Simulation summary

When GeBi2Se4 (R3m) is calculated with r2SCAN+rVV10, the lowest zone-center optical phonon frequency (negative if imaginary) is 33.93 cm⁻¹.
When AlGaAsSb (P3m1) is calculated with PBEsol, the lowest zone-center optical phonon frequency (negative if imaginary) is 33.48 cm⁻¹.
We ran HSE06 on CsCl-type CoSi (Pm-3m) (-2.25% biaxial strain in the (001) plane) and found that its lowest zone-center optical phonon frequency (negative if imaginary) is 290.1 cm⁻¹.
We ran Tersoff (force field) on Si5C (P3m1) (+0.8% biaxial strain in the (0001) plane) and found that its lowest zone-center optical phonon frequency (negative if imaginary) is 130.8 cm⁻¹.
We ran r2SCAN on the molybdenum phosphide MoP (P-6m2) (biaxially strained by -1.5% in the (11-20) plane) and found that its lowest zone-center optical phonon frequency (negative if imaginary) is 413.1 cm⁻¹.
We ran SG4 on Cu3Au-type Pt3Hf and found that its lowest zone-center optical phonon frequency (negative if imaginary) is 120.4 cm⁻¹.
We ran r2SCAN on the copper tin antimonide CuSnSb2 (Cmmm) and found that its lowest zone-center optical phonon frequency (negative if imaginary) is 64.85 cm⁻¹.
When InBi intermetallic (P4/nmm) is calculated with r2SCAN+D3(BJ), the lowest zone-center optical phonon frequency (negative if imaginary) is 42.35 cm⁻¹.